Calculated properties

PBEsol ΔSCF on r2SCAN+rVV10 geometries run on β-Si₃N₄(0001) with 6.0 F and 6.0 NH per nm², Al atom (bonded to 3 C, and to F of the surface) of intact adsorbed AlMe3, coverage 0.67 × 10¹⁴ cm⁻² (remark: its lab check passed, but had no case like this; its calibration, in a metal, may not carry over; at best metastable, as a reacted form is lower) finished: core-level Al 2p3/2 binding energy (from the vacuum level of the adsorbate-free surface, calibrated to one measured line) = 77.83 eV
r²SCAN run on RhSi (space group Pnma), dissolved Cd, rich limits set by the pure elements or spontaneous vacancies, ignoring other compounds (remark: this method missed its lab check) finished: equilibrium activation energy of diffusion by Si vacancies, from its most stable site (Rh-rich) = 2.04 eV, equilibrium activation energy of diffusion by Si vacancies, from its most stable site (Si-rich) = 5.26 eV
HISS run on monoclinic HfO2 (space group P21/c), interstitial W, net spin 1 μB at charge +3 and 0 μB at charge +2 (remark: the host also self-traps holes; such barriers missed their lab check, and real ones can be far lower) finished: Marcus capture barrier (hole capture at charge +2) = 2.33 eV
DD-RSH-CAM run on bixbyite lanthanum sesquioxide, interstitial Pd atom (remark: a lower state may be missing; less sure for a partly filled d or f shell; r2SCAN misplaces the host's 4f levels; a charge may not be stable; the host's gap may be too wide; this method missed its lab check) finished: transition level above valence band (-3/-4) = 5.95 eV, transition level below conduction band (-3/-4) = 0.26 eV
DD-PBE0 on HSE06 geometries run on aluminium nitride, Pt-for-Al substitution, charge +2, spin 1/2, about Cs symmetry, nucleus: Al with 4 N at 1.87 to 1.96 Å, 3.25 Å from the atom with the most spin, mean of 2 alike (remark: the isotropic part lacks core polarization) finished: isotropic ²⁷Al hyperfine coupling a = 5.06 MHz, axial ²⁷Al hyperfine coupling b (A∥ = a + 2b) = 0.76 MHz
LAK on r2SCAN geometries run on Ga-Zn-O in the amorphous phase (Ga:Zn at. ratio 1:1), Zn atom (neighbours O at 1.92, 1.99 and 2.04 Å; nearest metal Ga at 2.54 Å; 1.7 Å from the defect) at an O vacancy with one H 2.5 Å away (charge 0; as H on metal; the missing O was bonded to 1 Ga and 2 Zn; the metals nearest to the vacant site are Ga at 1.6 Å, Zn at 1.7 Å, Zn at 2.3 Å, Ga at 3.2 Å and Ga at 3.4 Å) (remark: not checked against measurements; a learned potential made the glass; the isotropic part lacks core polarization; this form is never the stable one in HSE06) finished: isotropic ⁶⁷Zn hyperfine coupling = 361 MHz, principal ⁶⁷Zn hyperfine value (smallest in size) = 346 MHz, principal ⁶⁷Zn hyperfine value (middle in size) = 349 MHz, principal ⁶⁷Zn hyperfine value (largest in size) = 387 MHz
PBEsol run on boron diffusion along the Σ9 (221)[1-10] symmetric tilt grain boundary in bcc W (remark: the same calculation in r2SCAN missed its lab check) finished: energy of the substitutional B above the most stable state of B there = 0.00 eV, energy of the interstitial B above the most stable state of B there = 0.19 eV
RPBE on rescaled r2SCAN geometries run on ZrSi2 (space group Cmcm), B trapped at a vacancy of Zr, B next to 3 Si and 1 Zr, host Si displaced off the lattice sites (remark: not checked against measurements) finished: binding energy of interstitial B to the vacancy (positive if they attract, without zero-point energy) = 1.48 eV, binding energy of interstitial B to the vacancy (positive if they attract, with zero-point energy from r2SCAN) = 1.47 eV